Formula, Symmetry, Case, Theory, Remark, Result
IrRuY, "Imma, No. 74", "(001) biaxial strain, ε = -3%", DFT-PBEsol, without LO-TO splitting, highest-frequency Γ mode without LO–TO splitting 263 cm⁻¹
ordered Sr0.5Ca0.5Br, "R-3m, No. 166", "ε_[1-100] = -3%, uniaxial", DFT-PBEsol, -, V/N 37.3 Å^3/atom
Be4CsAs3, "P4/mmm, No. 123", -, DFT-r2SCAN, -, E_form -0.36 eV atom⁻¹
NiPdSi, "P4_2/mmc, No. 131", -, DFT-PBEsol, -, min. optical phonon freq. at Γ (imag. as negative) 135.0 cm⁻¹; ab-plane electron-phonon resistivity at room temperature 7.858 μΩ·cm; c-axis resistivity due to electron-phonon scattering at room temperature 5.081 μΩ·cm; electron-phonon interaction constant lambda 0.226; electron mean free path at room temperature 19.02 nm